Computed values

TlMnVCl6 [P312, trigonal], neutral Vac_Cl, supercell size: 27 atoms, reference: pure elements
functional: DFT-PBEsol
defect formation energy: 2.2 eV

Zr4CuGa [I422, tetragonal], neutral Ga_Zr, supercell size: 24 atoms, reference: pure elements
functional: DFT-PBEsol
defect formation energy: 0.2 eV

ZrVO4 [C2/m, monoclinic], neutral Ar_i, supercell size: 36 atoms, reference: pure elements
functional: DFT-HSE06
defect formation energy: 1.5 eV

TiPt3Te8 [P-3m1], neutral Ti-on-Pt antisite (site 1 of 2), 36-atom cell, from the pure elements
functional: r2SCAN+D3(BJ)
defect formation energy: -0.3 eV

CrPdAu2 [P4/mmm, tetragonal], neutral Au_Cr, supercell size: 32 atoms, reference: pure elements
functional: SevenNet-0 (machine-learned potential)
defect formation energy: -0.3 eV

Ti2CdC MAX phase, neutral V_Cd, supercell size: 32 atoms, reference: pure elements
functional: MACE-MPA-0 (machine-learned potential)
defect formation energy: 1.5 eV

Mg2Cd3Zn3S8 [Pm, monoclinic], neutral Zn_Cd (site 1 of 3), supercell size: 32 atoms, reference: pure elements
functional: r2SCAN+SOC
remark: doubtful: it includes the strain energy of another functional's geometry
defect formation energy: -0.3 eV

Cu2GeSeTe2 [Cmc21], neutral Te vacancy, 36-atom cell, from the pure elements
functional: PET-MAD-S 1.6 (machine-learned potential)
defect formation energy: 1.4 eV

MgCd3SeTe3 [R3m, rhombohedral], neutral Se_Te (site 1 of 3), supercell size: 32 atoms, reference: pure elements
functional: DFT-r2SCAN
defect formation energy: -0.5 eV

SrAgGe3 [I4mm, tetragonal], neutral V_Sr, supercell size: 25 atoms, reference: pure elements
functional: PET-OMAD-S (machine-learned potential)
defect formation energy: 3.0 eV

MgHg2Zn2Te5 [Cm, monoclinic], neutral V_Zn (site 2 of 2), supercell size: 30 atoms, reference: pure elements
functional: DFT-PBEsol
defect formation energy: 1.9 eV

In2GaAl3Sb6 [Pmm2, orthorhombic], neutral Ga_In, supercell size: 48 atoms, reference: pure elements
functional: DFT-PBEsol
defect formation energy: -0.1 eV